{"compound": "tetragonal intermetallic Ca2ScAu2", "space_group": "P4/mbm", "method": "DFT-r2SCAN", "nearest neighbours (Sc–Au) [Å]": 2.90, "nearest neighbours (Ca–Au) [Å]": 3.03}
{"compound": "Y2Ir3PdGe4", "space_group": "P-4m2", "method": "DFT-r2SCAN", "elastic constant (C11) [GPa]": 211, "elastic constant (C12) [GPa]": 110, "elastic constant (C13) [GPa]": 147, "elastic constant (C33) [GPa]": 232, "elastic constant (C44) [GPa]": 54.1, "elastic constant (C66) [GPa]": 31.9}
{"compound": "Ca2Ni4Ge3Si", "space_group": "P-4m2", "method": "DFT-r2SCAN", "unscreened plasma energy of free electrons [eV]": 5.01, "least unscreened plasma energy over polarisations [eV]": 3.67, "lowest plasmon [eV]": 16.09, "plasmonic quality −ε1/ε2 at 633 nm": 0.73, "sunlight absorbed by an opaque piece [%]": 35, "daylight through a 10 nm film [%]": 40}
{"compound": "trigonal ordered Sr0.5Ca0.5AlSi", "space_group": "P-3m1", "method": "DFT-r2SCAN", "states at the Fermi level per eV per atom of its element (Sr 4d)": 0.60, "states at the Fermi level per eV per atom of its element (Ca 3d)": 0.49, "states at the Fermi level per eV per atom of its element (Al 3p)": 0.28, "states at the Fermi level per eV per atom of its element (Si 3p)": 0.15}